{"compound": "Sr2BiSbV2O10", "space_group": "P1", "method": "r2SCAN meta-GGA", "atomic volume [Å3/atom]": 16}
{"compound": "MgPt4Pd4", "space_group": "I4/mmm", "method": "MACE-MPA-0 (machine-learned potential)", "atomic volume [Å3/atom]": 15}
{"compound": "CdGa4In3Zn4", "space_group": "I4mm", "method": "PET-MAD-S 1.6 (machine-learned potential)", "atomic volume [Å3/atom]": 19}
{"compound": "Co6HfZr2Si6", "space_group": "Fmmm", "method": "r2SCAN meta-GGA", "atomic volume [Å3/atom]": 13}
{"compound": "ordered Ba0.5Sr0.5LaNiO4", "space_group": "Amm2", "method": "r2SCAN meta-GGA", "atomic volume [Å3/atom]": 13}
{"compound": "AsCdPSr2", "space_group": "Cmc21", "method": "DFT (PBEsol)", "atomic volume [Å3/atom]": 27}
{"compound": "C5Ta2VW2", "space_group": "I4/mmm", "method": "PET-OMAD-S (machine-learned potential)", "atomic volume [Å3/atom]": 10}
{"compound": "La3LuTe2SeS", "space_group": "Pm", "method": "DFT (PBEsol)", "atomic volume [Å3/atom]": 28}
{"compound": "NiAuSn4", "space_group": "P4/mmm", "method": "DFT (PBEsol)", "atomic volume [Å3/atom]": 22}
{"compound": "Al4Rh3", "space_group": "R-3m", "method": "r²SCAN+D3(BJ)-ATM", "atomic volume [Å3/atom]": 14}
{"compound": "CoFe3NiPd", "space_group": "Pm", "method": "PET-OMat-S (machine-learned potential)", "atomic volume [Å3/atom]": 12}
{"compound": "ordered Zr2.5Ti0.5TaN", "space_group": "I4/mmm", "method": "r2SCAN meta-GGA", "atomic volume [Å3/atom]": 18}